Density: theory against experiment

PdSe2 (Pbca): calculated: rev-vdW-DF2 7.273 g/cm³; PBEsol 7.542 g/cm³ | experiment: 6.77 g/cm³ (distorted pyrite-type orthorhombic)
UBi2 (P4/nmm): calculated: r²SCAN+rVV10 11.96 g/cm³; r²SCAN 11.72 g/cm³ | experiment: 12.38 g/cm³ (tetragonal)
Cs2HfCl6 (Fm-3m): calculated: PBE 3.517 g/cm³; r²SCAN0 3.79 g/cm³; PBEsol 3.955 g/cm³; r²SCAN+rVV10 4 g/cm³; HSEsol 3.88 g/cm³; r²SCAN+U 3.78 g/cm³; r²SCAN 3.78 g/cm³; HSE06 3.588 g/cm³ | experiment: 3.9 g/cm³ (single crystal)
SiO2 (P6222): calculated: LDA 2.439 g/cm³; r²SCAN 2.433 g/cm³; PBEsol 2.4 g/cm³; PBE 2.371 g/cm³; HSE06 2.431 g/cm³ | experiment: 2.533 g/cm³ (β-quartz); 2.53 g/cm³ (β-quartz, high-temperature phase)